DFT results

aqueous cleavage of the Si-O bond of SiF3-OAs(OH)2 (a cluster model of arsenic-doped oxide) by HF with H3O⁺, 3 additional explicit water molecules, 1 M preassociated etchant, associative pathway; LC-ωPBE-D3(BJ)/SMD//B3LYP-D4 (remark: this method missed its lab check); complexation free energy at 25 °C (reactant complex minus separated reactants): 23.2 kJ/mol; Gibbs free energy difference ΔG at 25 °C of transition state 1 (Si-F formation accompanied by H transfer) with respect to the sum of the isolated reactants: 36.6 kJ/mol; ΔG of the first intermediate (adduct) vs. separated reactants at 25 °C: 11.1 kJ/mol; ΔG(separated reactants → TS2) at 25 °C with 2 H transfers in TS2: 20.3 kJ/mol; ΔG(IM2) relative to isolated reactants (adduct, T = 25 °C): 18.8 kJ/mol; Gibbs free energy of TS3 (Si-O bond formation) relative to the separated reactants at 25 °C: 31.7 kJ/mol
aqueous cleavage of the Si-Ge bond of SiH-Ge at a corner of a ten-atom cage cut from silicon and capped with H, as on a (111) face, with Si elsewhere (a cluster model of SiGe) by OH⁻, explicit solvation by 3 extra waters, 1 molar etchant, direct channel, not via an adduct; r2SCAN-D4/SMD//B3LYP-D4 (remark: this method missed its lab check); complexation free energy at 25 °C (reactant complex minus separated reactants): 30.2 kJ/mol; G(TS1) − G(separated reactants) at 25 °C (forming Si–O and breaking Si–Ge with H transfer): 49.7 kJ/mol; Gibbs free energy of the intermediate (bond cleaved, new group on the central atom) relative to the separated reactants at 25 °C: 13.2 kJ/mol; free energy of the hydrogen-transfer transition state TS2 with respect to the isolated reactants at 25 °C: 30.2 kJ/mol; Gibbs free energy change from the separated reactants to the product complex at 25 °C: -31.2 kJ/mol
aqueous cleavage of the In-O bond of In(OH)2(H2O)-OSn(OH)3 (a cluster model of an oxide of In, Ga, Zn or Sn, such as IGZO or ITO) by HCl, 3 extra explicit H2O, [preassociated etchant] = 1 M, via initial coordination of the entering group to the metal; ωB97M-V/SMD//B3LYP-D4 (remark: this method missed its lab check; includes the metal's uptake of water; the metal may hold too few waters; forms with a further bridge, which can be much lower, were left out); complexation free energy at 25 °C (reactant complex minus separated reactants): -130.4 kJ/mol; Gibbs free energy change at 25 °C from the separated reactants to transition state 1 (In-Cl bond-forming step): -96.0 kJ/mol; ΔG of the intermediate vs. separated reactants (bond intact, new ligand other than H2O on the metal, 25 °C): -152.6 kJ/mol; free energy of the second transition state (In–O bond breaking) relative to the isolated reactants at 25 °C: -106.0 kJ/mol; Gibbs free energy change from the separated reactants to the product complex at 25 °C: -108.3 kJ/mol
H$_{2}$O$_{2}$-induced oxidation in water of the Ge–Si linkage in a GeH$_{2}$(SiH$_{3}$)–SiH$_{3}$ cluster representing SiGe, microsolvated by 3 additional H2O, c(etchant) = 1 mol/L, oxidation in multiple steps; PBE0-D3(BJ)/SMD//B3LYP-D4 (remark: this method missed its lab check); complexation free energy at 25 °C (reactant complex minus separated reactants): 27.9 kJ/mol; ΔG (separated reactants → intermediate, bond uncleaved, T = 25 °C): 96.4 kJ/mol; Gibbs energy of the second transition state relative to the separated reactants (Ge-O forms, Ge-Si breaks, O-O breaks and 2 H transfers, 25 °C): 115.7 kJ/mol; Gibbs free energy change from the separated reactants to the product complex at 25 °C: -379.4 kJ/mol
H$_{2}$O$_{2}$-induced oxidation in water of the Ge–Si linkage in a GeH$_{2}$(OH)–SiH$_{3}$ cluster representing SiGe, microsolvated by 3 additional H2O, c(etchant) = 1 mol/L, oxidation in multiple steps; PBE0-D3(BJ)/SMD//B3LYP-D4 (remark: this method missed its lab check); complexation free energy at 25 °C (reactant complex minus separated reactants): 18.0 kJ/mol; first transition-state Gibbs energy referenced to infinitely separated reactants (silicon–oxygen bond formation and 2 hydrogen transfers, 25 °C): 75.6 kJ/mol; ΔG (separated reactants → intermediate, bond uncleaved, T = 25 °C): 62.0 kJ/mol; Gibbs energy of the second transition state relative to the separated reactants (Ge-O forms, Ge-Si breaks, O-O breaks and 2 H transfers, 25 °C): 88.1 kJ/mol; Gibbs free energy change from the separated reactants to the product complex at 25 °C: -415.7 kJ/mol
Si–O bond-breaking step in the wet etching of SiO$_{2}$ (modeled by the Si(OH)$_{3}$-OSi(OH)$_{3}$ cluster) by aqueous HF with H$_{3}$PO$_{4}$, 3 additional explicit water molecules, 1 M preassociated etchant, associative pathway; LC-ωPBE-D3(BJ)/SMD//B3LYP-D4 (remark: this method missed its lab check); complexation free energy at 25 °C (reactant complex minus separated reactants): 19.9 kJ/mol; Gibbs free energy difference ΔG at 25 °C of transition state 1 (Si-F formation accompanied by H transfer) with respect to the sum of the isolated reactants: 61.7 kJ/mol; ΔG of the first intermediate (adduct) vs. separated reactants at 25 °C: 32.5 kJ/mol; ΔG(IM2) relative to isolated reactants (adduct, T = 25 °C): 31.3 kJ/mol; free energy of the third transition state (Si-O bond breaking) with respect to the isolated reactants at 25 °C: 41.9 kJ/mol; Gibbs free energy change from the separated reactants to the product complex at 25 °C: 7.7 kJ/mol
oxidation of the Si–Si bond in the silicon cluster model SiH(SiH$_{3}$)$_{2}$-SiH$_{3}$ by ClO⁻ in aqueous solution, 3 additional explicit water molecules, 1 M etchant, single-step oxidation; LC-ωPBE-D3(BJ)/SMD//B3LYP-D4 (remark: this method missed its lab check); complexation free energy at 25 °C (reactant complex minus separated reactants): 42.2 kJ/mol; Gibbs energy of the transition state relative to the separated reactants (2 Si-O bonds form, Si-Si breaks and O-Cl breaks, 25 °C): 77.2 kJ/mol; Gibbs free energy change from the separated reactants to the product complex at 25 °C: -431.2 kJ/mol
the aqueous cleavage of the Si-O bond of Si(OSiH3)3-OSiH3 (a cluster model of SiO2) by F⁻, 3 further explicit waters, etchant at 1 mol/L, associative path; PBE0-D3(BJ)/SMD//B3LYP-D4 (remark: this method missed its lab check); complexation free energy at 25 °C (reactant complex minus separated reactants): 46.7 kJ/mol; free energy ΔG of the reaction intermediate referenced to infinitely separated reactants (adduct, 25 °C): 37.8 kJ/mol; free energy of the second transition state (Si–O bond breaking) relative to the isolated reactants at 25 °C: 85.6 kJ/mol; Gibbs free energy change from the separated reactants to the product complex at 25 °C: 45.0 kJ/mol
reaction of HF$_{2}$⁻ with the SiGe oxide model cluster GeF$_{3}$-OSiH$_{3}$ in water that breaks the Ge–O bond, plus 3 explicit H2O, etchant conc. 1 M, proceeding associatively; r2SCAN-D4/SMD//B3LYP-D4 (remark: this method missed its lab check); complexation free energy at 25 °C (reactant complex minus separated reactants): 29.2 kJ/mol; ΔG of the first intermediate (adduct) vs. separated reactants at 25 °C: -61.3 kJ/mol; ΔG(TS2, Ge–F formation + H transfer) vs. separated reactants at 25 °C: -50.9 kJ/mol; ΔG(IM2) relative to isolated reactants (adduct, T = 25 °C): -99.5 kJ/mol; free energy of adduct intermediate IM3 with respect to the isolated reactants at 25 °C: -99.0 kJ/mol; ΔG$_{TS4}$ relative to the sum of the isolated reactants (Ge-O scission, T = 25 °C): -49.8 kJ/mol
aqueous cleavage of the Ge-H bond of GeH(GeH3)2-H (a cluster model of germanium) by OH⁻ with N(CH3)4⁺, 3 extra explicit H2O, [preassociated etchant] = 1 M, direct route, no adduct; PBE0-D3(BJ)/SMD//B3LYP-D4 (remark: this method missed its lab check); complexation free energy at 25 °C (reactant complex minus separated reactants): 19.8 kJ/mol; Gibbs free energy of the intermediate (bond cleaved, new group on the central atom) relative to the separated reactants at 25 °C: 105.8 kJ/mol; Gibbs free energy change from the separated reactants to the product complex at 25 °C: 17.1 kJ/mol
Ge–O bond cleavage in Ge(OH)$_{2}$F-OGe(OH)$_{3}$ (a cluster model of GeO$_{2}$) by OH⁻ in aqueous solution, plus 3 explicit H2O, etchant conc. 1 M, proceeding associatively; r2SCAN-D4/SMD//B3LYP-D4 (remark: this method missed its lab check); complexation free energy at 25 °C (reactant complex minus separated reactants): -42.6 kJ/mol; Gibbs free energy difference ΔG at 25 °C of transition state 1 (Ge-O formation accompanied by H transfer) with respect to the sum of the isolated reactants: -26.2 kJ/mol; free energy ΔG of the reaction intermediate referenced to infinitely separated reactants (adduct, 25 °C): -74.7 kJ/mol; free energy of the second transition state (Ge–O bond breaking) relative to the isolated reactants at 25 °C: -23.3 kJ/mol; Gibbs free energy change from the separated reactants to the product complex at 25 °C: -70.2 kJ/mol
breaking of the Si-O bond of Si(OH)$_{2}$-O by HF under aqueous conditions in strained SiO$_{2}$ modeled as the cyclic cluster Si(OH)$_{2}$O(SiH$_{2}$O)$_{2}$, plus 3 explicit H2O, etchant conc. 1 M, proceeding associatively; ωB97M-V/SMD//B3LYP-D4 (remark: this method missed its lab check); complexation free energy at 25 °C (reactant complex minus separated reactants): 20.1 kJ/mol; first transition-state Gibbs energy referenced to infinitely separated reactants (silicon–fluorine bond formation and 2 hydrogen transfers, 25 °C): 52.4 kJ/mol; free energy ΔG of the reaction intermediate referenced to infinitely separated reactants (adduct, 25 °C): 48.0 kJ/mol; Gibbs free energy change from the separated reactants to the product complex at 25 °C: -1.5 kJ/mol
Sn–O bond-breaking reaction of H$_{3}$PO$_{4}$ with the Sn(OH)$_{3}$-OSn(OH)$_{2}$CH$_{3}$ cluster (Sn-oxo photoresist model) in water, pathway with the entering group first bound to the metal, at 1 M etchant with 3 more explicit waters; LC-ωPBE-D3(BJ)/SMD//B3LYP-D4 (remark: this method missed its lab check; includes the metal's uptake of water; the metal may hold too few waters; forms with a further bridge, which can be much lower, were left out); complexation free energy at 25 °C (reactant complex minus separated reactants): -34.5 kJ/mol; Gibbs free energy change at 25 °C from the separated reactants to transition state 1 (Sn-O bond-forming step): -25.1 kJ/mol; ΔG of the intermediate vs. separated reactants (bond intact, new ligand other than H2O on the metal, 25 °C): -86.9 kJ/mol; Gibbs free energy change from the separated reactants to the product complex at 25 °C: -36.2 kJ/mol
aqueous Ge-H bond breaking on germanium (GeH(GeH$_{3}$)$_{2}$-H cluster) with H$_{3}$PO$_{4}$ as the etching species, explicit solvation by 3 extra waters, 1 molar etchant, direct channel, not via an adduct; ωB97M-V/C-PCM//B3LYP-D4 (remark: this method missed its lab check); complexation free energy at 25 °C (reactant complex minus separated reactants): 43.0 kJ/mol; Gibbs free energy of activation for Ge–O bond formation, Ge–H bond cleavage and 3 H transfers at 25 °C relative to the separated reactants: 161.2 kJ/mol; Gibbs free energy change from the separated reactants to the product complex at 25 °C: 21.2 kJ/mol
Ge–Ge oxidation in Ge(GeH$_{3}$)(OH)$_{2}$–GeH$_{3}$ (Ge cluster model) by ClO⁻(aq), microsolvated by 3 additional H2O, c(etchant) = 1 mol/L, oxidation in multiple steps; LC-ωPBE-D3(BJ)/SMD//B3LYP-D4 (remark: this method missed its lab check); complexation free energy at 25 °C (reactant complex minus separated reactants): 24.7 kJ/mol; Gibbs free energy change at 25 °C from the separated reactants to transition state 1 (Ge-O bond-forming step): 44.9 kJ/mol; free energy ΔG of the reaction intermediate referenced to infinitely separated reactants (adduct, 25 °C): 46.1 kJ/mol; Gibbs energy of the second transition state relative to the separated reactants (Ge-O forms, Ge-Ge breaks and O-Cl breaks, 25 °C): 113.5 kJ/mol; Gibbs free energy change from the separated reactants to the product complex at 25 °C: -340.9 kJ/mol
Ti-O bond breaking by H$_{2}$O$_{2}$(aq), without O-O scission, in TiO$_{2}$ modeled as a Ti(OH)$_{2}$F-OTi(OH)$_{3}$ cluster, pathway with the entering group first bound to the metal, at 1 M etchant with 3 more explicit waters; ωB97M-V/SMD//B3LYP-D4 (remark: this method missed its lab check; includes the metal's uptake of water; the metal may hold too few waters; forms with a further bridge, which can be much lower, were left out); complexation free energy at 25 °C (reactant complex minus separated reactants): 11.9 kJ/mol; Gibbs free energy change at 25 °C from the separated reactants to transition state 1 (Ti-O bond-forming step): 18.0 kJ/mol; Gibbs energy change at 25 °C from the separated reactants to the first intermediate (bond uncleaved, metal bearing a new group other than water): 4.7 kJ/mol; free energy of the hydrogen-transfer transition state TS2 with respect to the isolated reactants at 25 °C: 17.1 kJ/mol; ΔG(IM2) relative to isolated reactants (bond unbroken, new metal-bound group other than H₂O, T = 25 °C): 3.2 kJ/mol; relative Gibbs energy of IM3 (bond unbroken, new non-aqua ligand on the metal center, separated reactants = 0, 25 °C): -47.1 kJ/mol
the aqueous cleavage of the Si-Si bond of SiH3-SiH3 (a cluster model of silicon) by OH⁻, 3 further explicit waters, etchant at 1 mol/L, associative path; PBE0-D3(BJ)/SMD//B3LYP-D4 (remark: this method missed its lab check); complexation free energy at 25 °C (reactant complex minus separated reactants): 28.5 kJ/mol; Gibbs free energy change at 25 °C from the separated reactants to transition state 1 (Si-O bond-forming step): 53.5 kJ/mol; ΔG of the first intermediate (adduct) vs. separated reactants at 25 °C: 39.3 kJ/mol; ΔG‡ of TS2 (Si–Si scission, 25 °C) measured from the separated reactants: 43.9 kJ/mol; Gibbs free energy change at 25 °C from the separated reactants to the second intermediate, with the bond broken and a new group bonded to the central atom: 31.0 kJ/mol; G$_{rel}$ of the 3rd TS (H transfer, T = 25 °C, zero at separated reactants): 30.8 kJ/mol
Ge–H bond oxidation in GeH$_{3}$-H by aqueous peracetic acid (PAA), 3 additional explicit water molecules, 1 M etchant, single-step oxidation; LC-ωPBE-D3(BJ)/SMD//B3LYP-D4 (remark: this method missed its lab check); complexation free energy at 25 °C (reactant complex minus separated reactants): 20.3 kJ/mol; Gibbs energy of activation Δ‡G at 25 °C referenced to the separated reactants (Ge–O and H–O bond making, Ge–H and O–O bond breaking): 156.6 kJ/mol; Gibbs free energy change from the separated reactants to the product complex at 25 °C: -342.5 kJ/mol
Si–H bond oxidation in SiH$_{3}$-H by aqueous peracetic acid (PAA), 3 additional explicit water molecules, 1 M etchant, single-step oxidation; DLPNO-CCSD(T)/CBS//B3LYP-D4 plus ωB97M-V/SMD solvation (remark: this method missed its lab check); complexation free energy at 25 °C (reactant complex minus separated reactants): 23.7 kJ/mol; Gibbs energy of the transition state relative to the separated reactants (Si-O forms, H-O forms, Si-H breaks, O-O breaks and H transfer, 25 °C): 135.6 kJ/mol; Gibbs free energy change from the separated reactants to the product complex at 25 °C: -407.2 kJ/mol
H$_{3}$O⁺-mediated Ga–P bond hydrolysis in Ga(OH)$_{2}$(H$_{2}$O)–PH$_{2}$ (GaP cluster model) in aqueous solution, microsolvated by 4 additional H2O, c(etchant) = 1 mol/L, bond hydrolysis; r2SCAN-D4/SMD//B3LYP-D4 (remark: this method missed its lab check; includes the metal's uptake of water; the metal may hold too few waters); complexation free energy at 25 °C (reactant complex minus separated reactants): -29.2 kJ/mol; G$_{rel}$ of the first TS (H transfer) at 25 °C, referenced to the free reactants: 24.9 kJ/mol; free energy of the intermediate with respect to the isolated reactants at 25 °C (bond unbroken, no new group on the metal center except water): -6.8 kJ/mol; Gibbs free energy change from the separated reactants to the product complex at 25 °C: -24.1 kJ/mol
acid hydrolysis of the Si–C bond in Si(OH)$_{3}$-CH$_{2}$SiH$_{3}$ (a cluster model of SiC or SiCO) by H$_{3}$O⁺ in aqueous solution, explicit solvation by 4 extra waters, 1 molar etchant, direct channel, not via an adduct; PBE0-D3(BJ)/SMD//B3LYP-D4 (remark: this method missed its lab check; probably too high, as the hydronium must stay beside the bond); complexation free energy at 25 °C (reactant complex minus separated reactants): 16.1 kJ/mol; G$_{rel}$ of the first TS (H transfer) at 25 °C, referenced to the free reactants: 151.2 kJ/mol; ΔG (separated reactants → intermediate, bond uncleaved, T = 25 °C): 127.2 kJ/mol; Gibbs energy of the second transition state relative to the separated reactants (Si-O forms, Si-C breaks and H transfer, 25 °C): 147.3 kJ/mol; Gibbs free energy change from the separated reactants to the product complex at 25 °C: -48.8 kJ/mol
Si-O bond-breaking step in the wet etch of Si(CH$_{3}$)(OH)$_{2}$-OSiH$_{3}$ (low-k organosilicate glass cluster model) by aqueous HF with H$_{3}$PO$_{4}$, 3 additional explicit water molecules, 1 M preassociated etchant, associative pathway; ωB97M-V/SMD//B3LYP-D4 (remark: this method missed its lab check); complexation free energy at 25 °C (reactant complex minus separated reactants): 29.8 kJ/mol; Gibbs free energy difference ΔG at 25 °C of transition state 1 (Si-F formation accompanied by H transfer) with respect to the sum of the isolated reactants: 70.8 kJ/mol; ΔG of the first intermediate (adduct) vs. separated reactants at 25 °C: 52.6 kJ/mol; ΔG(IM2) relative to isolated reactants (adduct, T = 25 °C): 55.9 kJ/mol; Gibbs free energy change from the separated reactants to the product complex at 25 °C: 16.6 kJ/mol
aqueous cleavage of the Si-O bond of Si(OH)-O at a corner of the cage Si4O6, whose other corners bear H (a cluster model of SiO2) by HF2⁻, plus 3 explicit H2O, etchant conc. 1 M, proceeding associatively; LC-ωPBE-D3(BJ)/SMD//B3LYP-D4 (remark: this method missed its lab check); complexation free energy at 25 °C (reactant complex minus separated reactants): 17.7 kJ/mol; Gibbs free energy change at 25 °C from the separated reactants to transition state 1 (Si-F bond-forming step): 38.9 kJ/mol; free energy ΔG of the reaction intermediate referenced to infinitely separated reactants (adduct, 25 °C): 14.2 kJ/mol; free energy of the second transition state (Si–O bond breaking) relative to the isolated reactants at 25 °C: 25.9 kJ/mol; Gibbs free energy change from the separated reactants to the product complex at 25 °C: -50.7 kJ/mol
aqueous cleavage of the Ga-O bond of [Ga(OH)3-OSi(OH)3]⁻ (a cluster model of a silicate of Ga) by F⁻, pathway with the entering group first bound to the metal, at 1 M etchant with 3 more explicit waters; ωB97M-V/SMD//B3LYP-D4 (remark: this method missed its lab check; continuum solvation is poor at so high a charge; includes the metal's uptake of water; the metal may hold too few waters; forms with a further bridge, which can be much lower, were left out); complexation free energy at 25 °C (reactant complex minus separated reactants): 20.5 kJ/mol; Gibbs free energy change at 25 °C from the separated reactants to transition state 1 (Ga-F bond-forming step): 33.9 kJ/mol; ΔG of the intermediate vs. separated reactants (bond intact, new ligand other than H2O on the metal, 25 °C): 32.7 kJ/mol; free energy of the second transition state (Ga–O bond breaking) relative to the isolated reactants at 25 °C: 59.3 kJ/mol; Gibbs free energy change from the separated reactants to the product complex at 25 °C: 49.6 kJ/mol
Si–O bond cleavage in Si(OSiH$_{3}$)$_{3}$-OSiH$_{3}$ (a cluster model of SiO$_{2}$) by OH⁻ in aqueous solution, plus 3 explicit H2O, etchant conc. 1 M, proceeding associatively; LC-ωPBE-D3(BJ)/SMD//B3LYP-D4 (remark: this method missed its lab check); complexation free energy at 25 °C (reactant complex minus separated reactants): 45.1 kJ/mol; Gibbs free energy change at 25 °C from the separated reactants to transition state 1 (Si-O bond-forming step): 62.9 kJ/mol; free energy ΔG of the reaction intermediate referenced to infinitely separated reactants (adduct, 25 °C): 9.2 kJ/mol; free energy of the second transition state (Si–O bond breaking) relative to the isolated reactants at 25 °C: 37.2 kJ/mol; Gibbs free energy change from the separated reactants to the product complex at 25 °C: -6.4 kJ/mol
HOCl-induced oxidation in water of the Ge–Si linkage in a GeH$_{2}$(SiH$_{3}$)–SiH$_{3}$ cluster representing SiGe, 3 additional explicit water molecules, 1 M etchant, single-step oxidation; ωB97M-V/C-PCM//B3LYP-D4 (remark: this method missed its lab check); complexation free energy at 25 °C (reactant complex minus separated reactants): 36.2 kJ/mol; Gibbs energy of the transition state relative to the separated reactants (Ge-O forms, Si-O forms, Ge-Si breaks, O-Cl breaks and H transfer, 25 °C): 118.7 kJ/mol; Gibbs free energy change from the separated reactants to the product complex at 25 °C: -324.8 kJ/mol
Si-N bond breaking by H2O (H$_{3}$PO$_{4}$-assisted, aqueous, Si3N4 cluster model Si(NH$_{2}$)$_{3}$-NHSiF$_{3}$), plus 3 explicit H2O, etchant conc. 1 M, proceeding associatively; PBE0-D3(BJ)/SMD//B3LYP-D4 (remark: this method missed its lab check); complexation free energy at 25 °C (reactant complex minus separated reactants): -9.1 kJ/mol; Gibbs free energy change at 25 °C from the separated reactants to transition state 1 (Si-O bond-forming step): 12.1 kJ/mol; ΔG of the first intermediate (adduct) vs. separated reactants at 25 °C: -12.9 kJ/mol; ΔG(IM2) relative to isolated reactants (adduct, T = 25 °C): -13.3 kJ/mol; free energy of adduct intermediate IM3 with respect to the isolated reactants at 25 °C: -51.6 kJ/mol; G$_{rel}$ of the 4th intermediate (adduct, 25 °C, separated reactants as reference): -5.1 kJ/mol
aqueous-phase oxidation by the HO$_{2}$⁻ anion of the Ge–H bond in SiGe modeled as a Ge(GeH$_{3}$)$_{2}$(SiH$_{3}$)–H cluster, 3 additional explicit water molecules, 1 M etchant, single-step oxidation; LC-ωPBE-D3(BJ)/SMD//B3LYP-D4 (remark: this method missed its lab check); complexation free energy at 25 °C (reactant complex minus separated reactants): 12.1 kJ/mol; Gibbs energy of activation Δ‡G at 25 °C referenced to the separated reactants (Ge–O and H–O bond making, Ge–H and O–O bond breaking): 149.9 kJ/mol; Gibbs free energy change from the separated reactants to the product complex at 25 °C: -330.4 kJ/mol
wet-etch step in which aqueous F⁻ together with NH$_{4}$⁺ breaks the Si-O bond of Si(OH)F$_{2}$-OSiH$_{3}$ (cluster model for SiO$_{2}$), 3 additional explicit water molecules, 1 M preassociated etchant, associative pathway; PBE0-D3(BJ)/SMD//B3LYP-D4 (remark: this method missed its lab check); complexation free energy at 25 °C (reactant complex minus separated reactants): 4.8 kJ/mol; Gibbs free energy change at 25 °C from the separated reactants to transition state 1 (Si-F bond-forming step): 21.8 kJ/mol; ΔG of the first intermediate (adduct) vs. separated reactants at 25 °C: -8.5 kJ/mol; Gibbs free energy of TS2 (Si–O bond formation) relative to the separated reactants at 25 °C: 26.1 kJ/mol; ΔG(IM2) relative to isolated reactants (adduct, T = 25 °C): 22.4 kJ/mol; TS3 Gibbs energy vs. free reactants (3 H transfers, 25 °C): 50.1 kJ/mol
oxidation of the Si–Si bond in the silicon cluster model Si(OH)$_{3}$-SiH$_{3}$ by HO$_{2}$⁻ in aqueous solution, microsolvated by 2 additional H2O, c(etchant) = 1 mol/L, oxidation in multiple steps; ωB97M-V/C-PCM//B3LYP-D4 (remark: this method missed its lab check); complexation free energy at 25 °C (reactant complex minus separated reactants): -17.1 kJ/mol; Gibbs free energy change at 25 °C from the separated reactants to transition state 1 (Si-O bond-forming step): 7.3 kJ/mol; free energy ΔG of the reaction intermediate referenced to infinitely separated reactants (adduct, 25 °C): -8.8 kJ/mol; ΔG(TS2) vs. separated reactants (Si–O formation, Si–Si and O–O scission, H transfer, 25 °C): 11.3 kJ/mol; Gibbs free energy change from the separated reactants to the product complex at 25 °C: -561.6 kJ/mol
aqueous Si-Si cleavage reaction between HF and the Si(SiH$_{3}$)$_{3}$-SiH$_{3}$ cluster model of silicon, plus 3 explicit H2O, etchant conc. 1 M, proceeding associatively; ωB97M-V/C-PCM//B3LYP-D4 (remark: this method missed its lab check); complexation free energy at 25 °C (reactant complex minus separated reactants): 36.6 kJ/mol; Gibbs free energy change at 25 °C from the separated reactants to transition state 1 (Si-F bond-forming step): 153.4 kJ/mol; free energy ΔG of the reaction intermediate referenced to infinitely separated reactants (adduct, 25 °C): 127.3 kJ/mol; Gibbs free energy change from the separate reactants to transition state 2 (Si–Si bond rupture with 2 H transfers) at 25 °C: 158.4 kJ/mol; Gibbs free energy change from the separated reactants to the product complex at 25 °C: -23.4 kJ/mol
Si–N bond cleavage in Si(NH$_{2}$)$_{2}$(OH)-NHSiH$_{3}$ (silicon nitride cluster model) via acid hydrolysis with aqueous H$_{3}$O⁺, no further explicit waters, etchant at 1 mol/L, associative path; ωB97M-V/C-PCM//B3LYP-D4 (remark: this method missed its lab check; with so few waters the separated reactants lie too high, so the etchant seems too reactive); complexation free energy at 25 °C (reactant complex minus separated reactants): -109.3 kJ/mol; Gibbs free energy difference ΔG at 25 °C of transition state 1 (Si-O formation accompanied by H transfer) with respect to the sum of the isolated reactants: -39.7 kJ/mol; ΔG of the first intermediate (adduct) vs. separated reactants at 25 °C: -156.3 kJ/mol; free energy of the hydrogen-transfer transition state TS2 with respect to the isolated reactants at 25 °C: -36.7 kJ/mol; ΔG(IM2) relative to isolated reactants (adduct, T = 25 °C): -137.7 kJ/mol; free energy of the third transition state (Si-N bond breaking) with respect to the isolated reactants at 25 °C: -118.2 kJ/mol